First-principles data

Fe₃CoMn₂ [C2/m, no. 12], (001) biaxial strain, ε = +0.8%
functional: DFT-HSE06
average DOS within approximately ±0.2 eV of the Fermi level: 0.385 states/eV per atom
spin polarisation in the vicinity of the Fermi level: -47.14 %
maximum local spin moment: 3.564 Bohr magnetons

K₃BiAs₆Se₁₂ [P3̄, no. 147], +2% strain along the [11̄00] axis, no transverse cell relaxation
functional: DFT-HSE06
calculated bandgap energy: 2.10 eV

CrPt₆Cu [Fm3̄m, no. 225]
functional: DFT-PBEsol
a-axis lattice constant: 7.694 Å
density: 18.76 g/cc
average distance from each atom to its closest neighbor: 2.720 Å
shortest Cr–neighbor distance in the first coordination shell: 2.720 Å
maximum first-shell bond length around chromium: 2.720 Å

TiMnFe₂Ir₂Al₂ [P4̄m2, no. 115]
functional: rSCAN
average DOS within approximately ±0.2 eV of the Fermi level: 0.341 states/eV per atom
spin polarisation in the vicinity of the Fermi level: 30.67 %
maximum local spin moment: 3.262 Bohr magnetons

Ag₃Rh₃Ir₆Al₄ [Cm, no. 8]
functional: DFT-r2SCAN
a-axis lattice constant: 10.77 Å
cell parameter along the b axis: 8.021 Å
c: 7.249 Å
density: 13.51 g/cc
average distance from each atom to its closest neighbor: 2.565 Å
∠(a, c) of the conventional cell: 132.0 degrees

SiO2 [C2/m]
functional: HSE06+BSE
lowest direct exciton binding energy: 0.625 eV
refractive index at λ = 589 nm from the Bethe–Salpeter equation: 1.753
lab value: SiO2 (amorphous, fused quartz): refractive index 1.47 (approximate); SiO2 (α-quartz, P3121): exciton binding energy 0.6 eV (single crystal, approximate, absorption edge minus first exciton peak)

UPdAl [P-62m]
functional: SevenNet-0 (machine-learned potential)
bulk modulus: 100 GPa

Pb₄Mg₂Se₅Te [P3̄m1, no. 164]
functional: DFT-HSE06
a-axis lattice constant: 4.244 Å
c: 21.01 Å
density: 7.092 g/cc
average distance from each atom to its closest neighbor: 2.978 Å
shortest Se–neighbor distance in the first coordination shell: 2.833 Å
maximum first-shell bond length around selenium: 3.091 Å

C₁₆H₄Br₄N₄ [P1̄, no. 2], (100) biaxial strain, ε = +2.4%
functional: r²SCAN+D4
remark: doubtful
average electron effective mass: 2.67 m_e

C₁₈H₈N₄O₂ [C2/m, no. 12], under uniaxial strain of -1% in the [100] direction
functional: r²SCAN+D3(BJ)
maximum first-shell bond length around nitrogen: 1.359 Å
strain averaged over the two transverse directions: 0.435 %

C₆H₄ClNO₂ [P1, no. 1], 2 GPa
functional: mBEEF
calculated bandgap energy: 3.26 eV

ScInPbCl6 [P312], +1% uniaxial strain along [0001]
functional: OFR2
atomic volume: 30.3 Å³/atom

HfW₃C₂N₂ [C2/m, no. 12]
functional: DFT-HSE06
calculated bandgap energy: 0.00 eV

Al₂Te₅ [C2/c, no. 15]
functional: r²SCAN+rVV10
atomic volume: 32.8 Å³/atom

Ba₃CaHf₂Se₈ [P3̄m1, no. 164]
functional: SevenNet-l3i5 (machine-learned potential)
remark: without LO-TO splitting
ω_max(Γ): 287 cm⁻¹

hexagonal WC [P6̄m2, no. 187], under uniaxial strain of +1.2% in the [11̄00] direction
functional: DFT-r2SCAN
average DOS within approximately ±0.2 eV of the Fermi level: 0.134 states/eV per atom
strain energy: 2.923 meV per atom
axial stress under uniaxial loading (tensile positive): 7.482 GPa